Calculated properties

| Compound | Space group | Case | Method | Remark | Result |
|---|---|---|---|---|---|
| Rb<sub>2</sub>Cd(SeO<sub>3</sub>)<sub>2</sub> | R-3m | point defect V<sub>O</sub> | r2SCAN with HSE06 band edges | - | number of unpaired electrons (q = +2) 0.00; number of unpaired electrons (q = +1) 1; number of unpaired electrons (q = 0) 0.00; number of unpaired electrons (q = -1) 1; number of unpaired electrons (q = -2) 0.00 |
| CaMgGe | Pnma | Ge vacancy | r2SCAN with HSE06 band edges | further charges may be stable | number of unpaired electrons (q = +1) 1 |
| Sr3MgPtO6 | R-3c | O vacancy | r2SCAN with HSE06 band edges | further charges may be stable | number of unpaired electrons (q = +2) 0.00; number of unpaired electrons (q = +1) 1; number of unpaired electrons (q = 0) 0.00 |
| Rb<sub>2</sub>Se<sub>2</sub> | P-62m | point defect As<sub>Se</sub>, 4h site at (1/3, 2/3, 0.2) | r2SCAN+rVV10 with HSE06 band edges | - | number of unpaired electrons (q = +1) 2; number of unpaired electrons (q = 0) 1; number of unpaired electrons (q = -1) 0.00 |
| Mg3V2O8 | R-3m | N on O's site, site 18h at 0.15 0.85 0.58 | r2SCAN with HSE06 band edges | - | number of unpaired electrons (q = +3) 0.00; number of unpaired electrons (q = +2) 1; number of unpaired electrons (q = +1) 0.00; number of unpaired electrons (q = 0) 1; number of unpaired electrons (q = -1) 0.00 |
| inverse spinel Mg2SnO4 | Imma | Mg on Sn's site | r2SCAN with HSE06 band edges | further charges may be stable | number of unpaired electrons (q = -1) 1; number of unpaired electrons (q = -2) 0.00 |
| double perovskite Sr<sub>2</sub>MgWO<sub>6</sub> | I4/m | point defect V<sub>W</sub> | r2SCAN with HSE06 band edges | - | number of unpaired electrons (q = -5) 1; number of unpaired electrons (q = -6) 0.00 |
| rutile MgF<sub>2</sub> | - | point defect V<sub>F</sub> | r2SCAN with HSE06 band edges | - | number of unpaired electrons (q = +1) 0.00; number of unpaired electrons (q = 0) 1; number of unpaired electrons (q = -1) 0.00 |
| BaGeF6 | R-3m | interstitial F | r2SCAN with HSE06 band edges | - | number of unpaired electrons (q = +1) 0.00; number of unpaired electrons (q = 0) 1; number of unpaired electrons (q = -1) 0.00 |
| cubic ScF<sub>3</sub> | - | point defect Ce<sub>Sc</sub> | r2SCAN with HSE06 band edges | - | number of unpaired electrons (q = +1) 0.00; number of unpaired electrons (q = 0) 1 |
| AgMg2InSe4 | Cm | N on Se's site, site 2a at 0.19 0 0.2 | r2SCAN+rVV10 with HSE06 band edges | - | number of unpaired electrons (q = 0) 1; number of unpaired electrons (q = -1) 0.00 |
| wurtz-stannite Li<sub>2</sub>CdSiS<sub>4</sub> | - | point defect Li<sub>Si</sub> | r2SCAN with HSE06 band edges | - | number of unpaired electrons (q = +3) 0.00; number of unpaired electrons (q = +2) 1; number of unpaired electrons (q = +1) 0.00; number of unpaired electrons (q = -1) 0.00; number of unpaired electrons (q = -2) 1; number of unpaired electrons (q = -3) 0.00 |
| BaGaSnH | P3m1 | point defect B<sub>Sn</sub> | r2SCAN with HSE06 band edges | - | number of unpaired electrons (q = 0) 1; number of unpaired electrons (q = -1) 0.00 |
| BaSiF<sub>6</sub> | R-3m | point defect B<sub>Si</sub> | r2SCAN with HSE06 band edges | - | number of unpaired electrons (q = +1) 0.00; number of unpaired electrons (q = 0) 1; number of unpaired electrons (q = -1) 0.00 |
| Sm2Ti2O5S2 | I4/mmm | S on O's site, site 2a at 0 0 0 | r2SCAN with HSE06 band edges | - | number of unpaired electrons (q = +1) 1; number of unpaired electrons (q = 0) 0.00 |
| CuMg<sub>2</sub>AlSe<sub>4</sub> | I-42m | point defect V<sub>Cu</sub> | r2SCAN with HSE06 band edges | further charges may be stable | number of unpaired electrons (q = 0) 1; number of unpaired electrons (q = -1) 0.00 |